Simulation summary

formula	case	functional	remark	result
gaseous AlH2Br	name: bromodihydridoaluminium	G0W0@ωB97X-D3(BJ)//ωB97X-D3(BJ)	-	binding energy of occupied level 1 counted down from the HOMO, degenerate levels counted once 10.9 eV
gaseous ClO2	name: chlorine dioxide	G0W0@ωB97X-D3(BJ)//ωB97X-D3(BJ)	not checked against measurements	binding energy of occupied level 1 counted down from the HOMO, degenerate levels counted once 10.7 eV; binding energy of occupied level 2 counted down from the HOMO, degenerate levels counted once 12.5 eV; binding energy of occupied level 3 counted down from the HOMO, degenerate levels counted once 13.0 eV; binding energy of occupied level 4 counted down from the HOMO, degenerate levels counted once 13.4 eV; binding energy of occupied level 5 counted down from the HOMO, degenerate levels counted once 14.3 eV; binding energy of occupied level 6 counted down from the HOMO, degenerate levels counted once 17.4 eV
gaseous InBr3(SMe2)	name: tribromo(dimethyl sulfide)indium	G0W0@ωB97X-D3(BJ)//ωB97X-D3(BJ)	-	binding energy of occupied level 1 counted down from the HOMO, degenerate levels counted once 10.3 eV
gaseous Ge(O)Me	name: methyloxogermanium	G0W0@ωB97X-D3(BJ)//ωB97X-D3(BJ)	not checked against measurements	binding energy of occupied level 1 counted down from the HOMO, degenerate levels counted once 9.1 eV; binding energy of occupied level 2 counted down from the HOMO, degenerate levels counted once 10.3 eV; binding energy of occupied level 3 counted down from the HOMO, degenerate levels counted once 10.7 eV; binding energy of occupied level 4 counted down from the HOMO, degenerate levels counted once 11.1 eV; binding energy of occupied level 5 counted down from the HOMO, degenerate levels counted once 11.4 eV; binding energy of occupied level 6 counted down from the HOMO, degenerate levels counted once 12.4 eV
gaseous BMe2(Me-amd)	name: (N,N'-dimethylacetamidinato)dimethylborane	G0W0@ωB97X-D3(BJ)//ωB97X-D3(BJ)	-	binding energy of occupied level 1 counted down from the HOMO, degenerate levels counted once 8.3 eV; binding energy of occupied level 2 counted down from the HOMO, degenerate levels counted once 9.7 eV; binding energy of occupied level 3 counted down from the HOMO, degenerate levels counted once 10.3 eV; binding energy of occupied level 4 counted down from the HOMO, degenerate levels counted once 11.3 eV; binding energy of occupied level 5 counted down from the HOMO, degenerate levels counted once 12.0 eV; binding energy of occupied level 6 counted down from the HOMO, degenerate levels counted once 12.6 eV
gaseous AlCl2(NC4H8)	name: dichloro(pyrrolidino)aluminium	G0W0@ωB97X-D3(BJ)//ωB97X-D3(BJ)	-	binding energy of occupied level 1 counted down from the HOMO, degenerate levels counted once 9.1 eV
gaseous AlH3	name: aluminium trihydride	G0W0@ωB97X-D3(BJ)//ωB97X-D3(BJ)	-	binding energy of occupied level 1 counted down from the HOMO, degenerate levels counted once 11.6 eV
gaseous NEt2	name: diethylaminyl radical	G0W0@ωB97X-D3(BJ)//ωB97X-D3(BJ)	not checked against measurements	binding energy of occupied level 1 counted down from the HOMO, degenerate levels counted once 9.7 eV; binding energy of occupied level 2 counted down from the HOMO, degenerate levels counted once 10.3 eV; binding energy of occupied level 3 counted down from the HOMO, degenerate levels counted once 12.4 eV; binding energy of occupied level 4 counted down from the HOMO, degenerate levels counted once 12.5 eV; binding energy of occupied level 5 counted down from the HOMO, degenerate levels counted once 13.2 eV; binding energy of occupied level 6 counted down from the HOMO, degenerate levels counted once 13.5 eV
gaseous CHF2CF2	name: 1,1,2,2-tetrafluoroethyl radical	G0W0@ωB97X-D3(BJ)//ωB97X-D3(BJ)	not checked against measurements	binding energy of occupied level 1 counted down from the HOMO, degenerate levels counted once 10.4 eV; binding energy of occupied level 2 counted down from the HOMO, degenerate levels counted once 14.1 eV; binding energy of occupied level 3 counted down from the HOMO, degenerate levels counted once 15.7 eV; binding energy of occupied level 4 counted down from the HOMO, degenerate levels counted once 15.7 eV; binding energy of occupied level 5 counted down from the HOMO, degenerate levels counted once 16.4 eV; binding energy of occupied level 6 counted down from the HOMO, degenerate levels counted once 17.3 eV
gaseous VMe	name: methylvanadium	G0W0@ωB97X-D3(BJ)//ωB97X-D3(BJ)	not checked against measurements	binding energy of occupied level 1 counted down from the HOMO, degenerate levels counted once 6.8 eV; binding energy of occupied level 2 counted down from the HOMO, degenerate levels counted once 7.9 eV; binding energy of occupied level 3 counted down from the HOMO, degenerate levels counted once 8.6 eV; binding energy of occupied level 4 counted down from the HOMO, degenerate levels counted once 8.8 eV; binding energy of occupied level 5 counted down from the HOMO, degenerate levels counted once 9.2 eV; binding energy of occupied level 6 counted down from the HOMO, degenerate levels counted once 12.9 eV
gaseous TiCl3(StBu)	name: (tert-butanethiolato)trichlorotitanium	G0W0@ωB97X-D3(BJ)//ωB97X-D3(BJ)	not checked against measurements	binding energy of occupied level 1 counted down from the HOMO, degenerate levels counted once 9.7 eV; binding energy of occupied level 2 counted down from the HOMO, degenerate levels counted once 10.6 eV; binding energy of occupied level 3 counted down from the HOMO, degenerate levels counted once 11.5 eV; binding energy of occupied level 4 counted down from the HOMO, degenerate levels counted once 11.6 eV; binding energy of occupied level 5 counted down from the HOMO, degenerate levels counted once 12.0 eV; binding energy of occupied level 6 counted down from the HOMO, degenerate levels counted once 12.0 eV
gaseous Sc(iPr)Cl2	name: dichloro(isopropyl)scandium	G0W0@ωB97X-D3(BJ)//ωB97X-D3(BJ)	not checked against measurements	binding energy of occupied level 1 counted down from the HOMO, degenerate levels counted once 8.9 eV; binding energy of occupied level 2 counted down from the HOMO, degenerate levels counted once 11.5 eV; binding energy of occupied level 3 counted down from the HOMO, degenerate levels counted once 11.6 eV; binding energy of occupied level 4 counted down from the HOMO, degenerate levels counted once 12.0 eV; binding energy of occupied level 5 counted down from the HOMO, degenerate levels counted once 12.6 eV; binding energy of occupied level 6 counted down from the HOMO, degenerate levels counted once 12.8 eV